formula; space group; system; observed; functional; result
orthorhombic CoFeO4; Cmmm; -; -; PBEsol, harmonic; "PBEsol frequency of the lowest zone-center optical mode (imaginary given as negative) 146 cm^-1; highest Γ-point phonon frequency without LO-TO splitting (PBEsol) 766 cm^-1; PBEsol-calculated frequency of the lowest-lying cell-doubling phonon (negative for an unstable mode) 111 cm^-1; PBEsol frequency of the most unstable phonon mode (negative, or 0 if no mode is unstable) 0 cm^-1; ω_max (PBEsol phonons) 768 cm^-1; mean vibrational frequency calculated with the PBEsol functional 447 cm^-1"
monoclinic LiNi2O4; P2/m; -; -; PBEsol, harmonic; "PBEsol frequency of the lowest zone-center optical mode (imaginary given as negative) 182 cm^-1; highest Γ-point phonon frequency without LO-TO splitting (PBEsol) 634 cm^-1; PBEsol-calculated frequency of the lowest-lying cell-doubling phonon (negative for an unstable mode) -43 cm^-1; PBEsol frequency of the most unstable phonon mode (negative, or 0 if no mode is unstable) -43 cm^-1; ω_max (PBEsol phonons) 649 cm^-1"
tetragonal Au5P2Rb; I4/mmm; element: Rb; -; PBEsol, harmonic; "PBEsol frequency of the lowest zone-center optical mode (imaginary given as negative) -13 cm^-1; highest Γ-point phonon frequency without LO-TO splitting (PBEsol) 432 cm^-1; PBEsol-calculated frequency of the lowest-lying cell-doubling phonon (negative for an unstable mode) -9 cm^-1; PBEsol frequency of the most unstable phonon mode (negative, or 0 if no mode is unstable) -13 cm^-1; ω_max (PBEsol phonons) 441 cm^-1"
hexagonal B4LiMo; P6/mmm; -; -; PBEsol, harmonic; "PBEsol frequency of the lowest zone-center optical mode (imaginary given as negative) 250 cm^-1; highest Γ-point phonon frequency without LO-TO splitting (PBEsol) 904 cm^-1; PBEsol-calculated frequency of the lowest-lying cell-doubling phonon (negative for an unstable mode) 56 cm^-1; PBEsol frequency of the most unstable phonon mode (negative, or 0 if no mode is unstable) 0 cm^-1; ω_max (PBEsol phonons) 928 cm^-1; mean vibrational frequency calculated with the PBEsol functional 501 cm^-1"
tetragonal CsCuS2Zn; I-4m2; element: Cu; -; PBEsol, harmonic; "PBEsol frequency of the lowest zone-center optical mode (imaginary given as negative) 58 cm^-1; highest Γ-point phonon frequency without LO-TO splitting (PBEsol) 292 cm^-1; PBEsol-calculated frequency of the lowest-lying cell-doubling phonon (negative for an unstable mode) 39 cm^-1; PBEsol frequency of the most unstable phonon mode (negative, or 0 if no mode is unstable) 0 cm^-1; ω_max (PBEsol phonons) 293 cm^-1; mean vibrational frequency calculated with the PBEsol functional 148 cm^-1"
cubic BiTh; Fm-3m; -; -; PBEsol, harmonic; "PBEsol frequency of the lowest zone-center optical mode (imaginary given as negative) 133 cm^-1; highest Γ-point phonon frequency without LO-TO splitting (PBEsol) 133 cm^-1; PBEsol-calculated frequency of the lowest-lying cell-doubling phonon (negative for an unstable mode) 18 cm^-1; PBEsol frequency of the most unstable phonon mode (negative, or 0 if no mode is unstable) 0 cm^-1; ω_max (PBEsol phonons) 133 cm^-1; mean vibrational frequency calculated with the PBEsol functional 85 cm^-1"
cubic CaF8Pb3; Pm-3m; -; -; PBEsol, harmonic; "PBEsol frequency of the lowest zone-center optical mode (imaginary given as negative) 57 cm^-1; highest Γ-point phonon frequency without LO-TO splitting (PBEsol) 345 cm^-1; PBEsol-calculated frequency of the lowest-lying cell-doubling phonon (negative for an unstable mode) 44 cm^-1; PBEsol frequency of the most unstable phonon mode (negative, or 0 if no mode is unstable) 0 cm^-1; ω_max (PBEsol phonons) 358 cm^-1; mean vibrational frequency calculated with the PBEsol functional 173 cm^-1"
orthorhombic NaO6RbTa2; Pmm2; element: Na; -; PBEsol, harmonic; "PBEsol frequency of the lowest zone-center optical mode (imaginary given as negative) 46 cm^-1; highest Γ-point phonon frequency without LO-TO splitting (PBEsol) 884 cm^-1; PBEsol-calculated frequency of the lowest-lying cell-doubling phonon (negative for an unstable mode) 45 cm^-1; PBEsol frequency of the most unstable phonon mode (negative, or 0 if no mode is unstable) 0 cm^-1; ω_max (PBEsol phonons) 917 cm^-1; mean vibrational frequency calculated with the PBEsol functional 303 cm^-1"
tetragonal GeMoSi; P4/nmm; -; -; PBEsol, harmonic; "PBEsol frequency of the lowest zone-center optical mode (imaginary given as negative) 142 cm^-1; highest Γ-point phonon frequency without LO-TO splitting (PBEsol) 492 cm^-1; PBEsol-calculated frequency of the lowest-lying cell-doubling phonon (negative for an unstable mode) 88 cm^-1; PBEsol frequency of the most unstable phonon mode (negative, or 0 if no mode is unstable) 0 cm^-1; ω_max (PBEsol phonons) 547 cm^-1; mean vibrational frequency calculated with the PBEsol functional 258 cm^-1"
cubic BeSc; Pm-3m; -; -; PBEsol, harmonic; "PBEsol frequency of the lowest zone-center optical mode (imaginary given as negative) 431 cm^-1; highest Γ-point phonon frequency without LO-TO splitting (PBEsol) 431 cm^-1; PBEsol-calculated frequency of the lowest-lying cell-doubling phonon (negative for an unstable mode) 83 cm^-1; PBEsol frequency of the most unstable phonon mode (negative, or 0 if no mode is unstable) 0 cm^-1; ω_max (PBEsol phonons) 456 cm^-1; mean vibrational frequency calculated with the PBEsol functional 272 cm^-1"
NbBe2B2; I4/mmm; -; -; PBEsol, harmonic; "PBEsol frequency of the lowest zone-center optical mode (imaginary given as negative) 357 cm^-1; highest Γ-point phonon frequency without LO-TO splitting (PBEsol) 828 cm^-1; PBEsol-calculated frequency of the lowest-lying cell-doubling phonon (negative for an unstable mode) 155 cm^-1; PBEsol frequency of the most unstable phonon mode (negative, or 0 if no mode is unstable) 0 cm^-1; ω_max (PBEsol phonons) 828 cm^-1; mean vibrational frequency calculated with the PBEsol functional 488 cm^-1"
monoclinic CaCl6Li2Mg; C2/c; -; -; PBEsol, harmonic; "PBEsol frequency of the lowest zone-center optical mode (imaginary given as negative) 51 cm^-1; highest Γ-point phonon frequency without LO-TO splitting (PBEsol) 392 cm^-1; PBEsol-calculated frequency of the lowest-lying cell-doubling phonon (negative for an unstable mode) 29 cm^-1; PBEsol frequency of the most unstable phonon mode (negative, or 0 if no mode is unstable) 0 cm^-1; ω_max (PBEsol phonons) 423 cm^-1; mean vibrational frequency calculated with the PBEsol functional 191 cm^-1"
Sr2CoTaO6; Fm-3m; -; -; PBEsol, harmonic; "PBEsol frequency of the lowest zone-center optical mode (imaginary given as negative) -27 cm^-1; highest Γ-point phonon frequency without LO-TO splitting (PBEsol) 845 cm^-1; PBEsol-calculated frequency of the lowest-lying cell-doubling phonon (negative for an unstable mode) 71 cm^-1; PBEsol frequency of the most unstable phonon mode (negative, or 0 if no mode is unstable) -27 cm^-1; ω_max (PBEsol phonons) 845 cm^-1; PBEsol phonon frequency of the octahedral tilting mode (imaginary shown as negative) -27 cm^-1"
MoTc2Ge; Fm-3m; at: X; -; PBEsol, harmonic; "PBEsol frequency of the lowest zone-center optical mode (imaginary given as negative) 134 cm^-1; highest Γ-point phonon frequency without LO-TO splitting (PBEsol) 244 cm^-1; PBEsol-calculated frequency of the lowest-lying cell-doubling phonon (negative for an unstable mode) -41 cm^-1; PBEsol frequency of the most unstable phonon mode (negative, or 0 if no mode is unstable) -41 cm^-1; ω_max (PBEsol phonons) 266 cm^-1; frequency ω_min of the softest vibrational mode at q = X computed with the PBEsol functional (< 0 if imaginary) -41 cm^-1"
orthorhombic Ba2F7Sc; Immm; -; -; PBEsol, harmonic; "PBEsol frequency of the lowest zone-center optical mode (imaginary given as negative) 70 cm^-1; highest Γ-point phonon frequency without LO-TO splitting (PBEsol) 447 cm^-1; PBEsol-calculated frequency of the lowest-lying cell-doubling phonon (negative for an unstable mode) -77 cm^-1; PBEsol frequency of the most unstable phonon mode (negative, or 0 if no mode is unstable) -77 cm^-1; ω_max (PBEsol phonons) 455 cm^-1"
orthorhombic Ac2CsCuSSe3; Cmcm; element: Cu; -; PBEsol, harmonic; "PBEsol frequency of the lowest zone-center optical mode (imaginary given as negative) 32 cm^-1; highest Γ-point phonon frequency without LO-TO splitting (PBEsol) 310 cm^-1; PBEsol-calculated frequency of the lowest-lying cell-doubling phonon (negative for an unstable mode) 19 cm^-1; PBEsol frequency of the most unstable phonon mode (negative, or 0 if no mode is unstable) 0 cm^-1; ω_max (PBEsol phonons) 314 cm^-1; mean vibrational frequency calculated with the PBEsol functional 113 cm^-1"
hexagonal RuSnZr; P-62m; element: Sn; -; PBEsol, harmonic; "PBEsol frequency of the lowest zone-center optical mode (imaginary given as negative) 89 cm^-1; highest Γ-point phonon frequency without LO-TO splitting (PBEsol) 226 cm^-1; PBEsol-calculated frequency of the lowest-lying cell-doubling phonon (negative for an unstable mode) 43 cm^-1; PBEsol frequency of the most unstable phonon mode (negative, or 0 if no mode is unstable) 0 cm^-1; ω_max (PBEsol phonons) 246 cm^-1; mean vibrational frequency calculated with the PBEsol functional 152 cm^-1"
LuNbC2; R-3m; -; -; PBEsol, harmonic; "PBEsol frequency of the lowest zone-center optical mode (imaginary given as negative) 151 cm^-1; highest Γ-point phonon frequency without LO-TO splitting (PBEsol) 670 cm^-1; PBEsol-calculated frequency of the lowest-lying cell-doubling phonon (negative for an unstable mode) 108 cm^-1; PBEsol frequency of the most unstable phonon mode (negative, or 0 if no mode is unstable) 0 cm^-1; ω_max (PBEsol phonons) 670 cm^-1; mean vibrational frequency calculated with the PBEsol functional 361 cm^-1"
hexagonal H2Ta; P63mc; element: H; -; PBEsol, harmonic; "PBEsol frequency of the lowest zone-center optical mode (imaginary given as negative) 121 cm^-1; highest Γ-point phonon frequency without LO-TO splitting (PBEsol) 1532 cm^-1; PBEsol-calculated frequency of the lowest-lying cell-doubling phonon (negative for an unstable mode) 81 cm^-1; PBEsol frequency of the most unstable phonon mode (negative, or 0 if no mode is unstable) 0 cm^-1; ω_max (PBEsol phonons) 1560 cm^-1; mean vibrational frequency calculated with the PBEsol functional 871 cm^-1"
cubic In4Sb3Te; P-43m; -; -; PBEsol, harmonic; "PBEsol frequency of the lowest zone-center optical mode (imaginary given as negative) 31 cm^-1; highest Γ-point phonon frequency without LO-TO splitting (PBEsol) 166 cm^-1; PBEsol-calculated frequency of the lowest-lying cell-doubling phonon (negative for an unstable mode) 24 cm^-1; PBEsol frequency of the most unstable phonon mode (negative, or 0 if no mode is unstable) 0 cm^-1; ω_max (PBEsol phonons) 168 cm^-1; mean vibrational frequency calculated with the PBEsol functional 102 cm^-1"
trigonal Li7Si2; P-3m1; -; -; PBEsol, harmonic; "PBEsol frequency of the lowest zone-center optical mode (imaginary given as negative) 112 cm^-1; highest Γ-point phonon frequency without LO-TO splitting (PBEsol) 423 cm^-1; PBEsol-calculated frequency of the lowest-lying cell-doubling phonon (negative for an unstable mode) 77 cm^-1; PBEsol frequency of the most unstable phonon mode (negative, or 0 if no mode is unstable) 0 cm^-1; ω_max (PBEsol phonons) 447 cm^-1; mean vibrational frequency calculated with the PBEsol functional 289 cm^-1"
hexagonal LaRh6Si4; P-6m2; -; -; PBEsol, harmonic; "PBEsol frequency of the lowest zone-center optical mode (imaginary given as negative) 110 cm^-1; highest Γ-point phonon frequency without LO-TO splitting (PBEsol) 394 cm^-1; PBEsol-calculated frequency of the lowest-lying cell-doubling phonon (negative for an unstable mode) 75 cm^-1; PBEsol frequency of the most unstable phonon mode (negative, or 0 if no mode is unstable) 0 cm^-1; ω_max (PBEsol phonons) 394 cm^-1; mean vibrational frequency calculated with the PBEsol functional 222 cm^-1"
cubic GaNSm3; Pm-3m; -; -; PBEsol, harmonic; "PBEsol frequency of the lowest zone-center optical mode (imaginary given as negative) 91 cm^-1; highest Γ-point phonon frequency without LO-TO splitting (PBEsol) 417 cm^-1; PBEsol-calculated frequency of the lowest-lying cell-doubling phonon (negative for an unstable mode) -16 cm^-1; PBEsol frequency of the most unstable phonon mode (negative, or 0 if no mode is unstable) -16 cm^-1; ω_max (PBEsol phonons) 466 cm^-1"
cubic InLaLi2; Fm-3m; -; -; PBEsol, harmonic; "PBEsol frequency of the lowest zone-center optical mode (imaginary given as negative) 94 cm^-1; highest Γ-point phonon frequency without LO-TO splitting (PBEsol) 320 cm^-1; PBEsol-calculated frequency of the lowest-lying cell-doubling phonon (negative for an unstable mode) 45 cm^-1; PBEsol frequency of the most unstable phonon mode (negative, or 0 if no mode is unstable) 0 cm^-1; ω_max (PBEsol phonons) 325 cm^-1; mean vibrational frequency calculated with the PBEsol functional 195 cm^-1"
orthorhombic BNZr2; Cmcm; -; -; PBEsol, harmonic; "PBEsol frequency of the lowest zone-center optical mode (imaginary given as negative) 125 cm^-1; highest Γ-point phonon frequency without LO-TO splitting (PBEsol) 761 cm^-1; PBEsol-calculated frequency of the lowest-lying cell-doubling phonon (negative for an unstable mode) 68 cm^-1; PBEsol frequency of the most unstable phonon mode (negative, or 0 if no mode is unstable) 0 cm^-1; ω_max (PBEsol phonons) 782 cm^-1; mean vibrational frequency calculated with the PBEsol functional 366 cm^-1"
tetragonal NTa; I41md; -; -; PBEsol, harmonic; "PBEsol frequency of the lowest zone-center optical mode (imaginary given as negative) 168 cm^-1; highest Γ-point phonon frequency without LO-TO splitting (PBEsol) 599 cm^-1; PBEsol-calculated frequency of the lowest-lying cell-doubling phonon (negative for an unstable mode) 114 cm^-1; PBEsol frequency of the most unstable phonon mode (negative, or 0 if no mode is unstable) 0 cm^-1; ω_max (PBEsol phonons) 616 cm^-1; mean vibrational frequency calculated with the PBEsol functional 378 cm^-1"
tetragonal As4BaCu2; I4/mmm; element: Ba; -; PBEsol, harmonic; "PBEsol frequency of the lowest zone-center optical mode (imaginary given as negative) -19 cm^-1; highest Γ-point phonon frequency without LO-TO splitting (PBEsol) 264 cm^-1; PBEsol-calculated frequency of the lowest-lying cell-doubling phonon (negative for an unstable mode) -26 cm^-1; PBEsol frequency of the most unstable phonon mode (negative, or 0 if no mode is unstable) -26 cm^-1; ω_max (PBEsol phonons) 267 cm^-1"
rhombohedral K2O3PbSn; R3m; -; -; PBEsol, harmonic; "PBEsol frequency of the lowest zone-center optical mode (imaginary given as negative) -103 cm^-1; highest Γ-point phonon frequency without LO-TO splitting (PBEsol) 672 cm^-1; PBEsol-calculated frequency of the lowest-lying cell-doubling phonon (negative for an unstable mode) -104 cm^-1; PBEsol frequency of the most unstable phonon mode (negative, or 0 if no mode is unstable) -104 cm^-1; ω_max (PBEsol phonons) 704 cm^-1"
orthorhombic H3HfTi; Cmme; element: H; -; PBEsol, harmonic; "PBEsol frequency of the lowest zone-center optical mode (imaginary given as negative) 117 cm^-1; highest Γ-point phonon frequency without LO-TO splitting (PBEsol) 1417 cm^-1; PBEsol-calculated frequency of the lowest-lying cell-doubling phonon (negative for an unstable mode) 55 cm^-1; PBEsol frequency of the most unstable phonon mode (negative, or 0 if no mode is unstable) 0 cm^-1; ω_max (PBEsol phonons) 1421 cm^-1; mean vibrational frequency calculated with the PBEsol functional 825 cm^-1"
triclinic O7PVZr; P-1; -; -; PBEsol, harmonic; "PBEsol frequency of the lowest zone-center optical mode (imaginary given as negative) 38 cm^-1; highest Γ-point phonon frequency without LO-TO splitting (PBEsol) 1165 cm^-1; PBEsol-calculated frequency of the lowest-lying cell-doubling phonon (negative for an unstable mode) -21 cm^-1; PBEsol frequency of the most unstable phonon mode (negative, or 0 if no mode is unstable) -21 cm^-1; ω_max (PBEsol phonons) 1200 cm^-1"
B1 CZr; -; -; zone-centre TO phonon 13 THz (zone-centre optical mode, TO and LO not distinguished); PBEsol, harmonic; "PBEsol frequency of the lowest zone-center optical mode (imaginary given as negative) 441 cm^-1; highest Γ-point phonon frequency without LO-TO splitting (PBEsol) 441 cm^-1; PBEsol-calculated frequency of the lowest-lying cell-doubling phonon (negative for an unstable mode) 190 cm^-1; PBEsol frequency of the most unstable phonon mode (negative, or 0 if no mode is unstable) 0 cm^-1; ω_max (PBEsol phonons) 665 cm^-1; mean vibrational frequency calculated with the PBEsol functional 378 cm^-1"
ThRuSn; P4/nmm; element: Sn; -; PBEsol, harmonic; "PBEsol frequency of the lowest zone-center optical mode (imaginary given as negative) 67 cm^-1; highest Γ-point phonon frequency without LO-TO splitting (PBEsol) 195 cm^-1; PBEsol-calculated frequency of the lowest-lying cell-doubling phonon (negative for an unstable mode) 17 cm^-1; PBEsol frequency of the most unstable phonon mode (negative, or 0 if no mode is unstable) 0 cm^-1; ω_max (PBEsol phonons) 203 cm^-1; mean vibrational frequency calculated with the PBEsol functional 130 cm^-1"